- Mg0.754Ca0.246S [Fm-3m], random alloy: DFT-r2SCAN atomic volume 19.0 Å³/atom
- CdGe0.375Si0.625P2 [No. 122], random mixed crystal: DFT-r2SCAN atomic volume 21.7 Å³/atom